We ran DFT (r2SCAN) on an O atom (bonded to 1 In, 1 Ga and 1 Zn; 3.58 Å from the defect) at interstitial H (charge +1; as a hydroxyl; nearest metals Zn at 2.5 Å, Zn at 2.5 Å, In at 2.6 Å, In at 2.8 Å and In at 3.1 Å) in amorphous InGaZnO4 (remark: not checked against measurements; a learned potential made the glass; includes a lasting rearrangement of the glass; without the cell's charged background, about 0.2 eV higher per unit of positive charge; with the core hole its sign may differ) and found that its initial-state O 1s binding-energy shift (relative to its element's mean in the defect-free film) is -0.06 eV and its initial-state O 1s binding-energy shift (relative to the same atom without the defect) is 0.05 eV.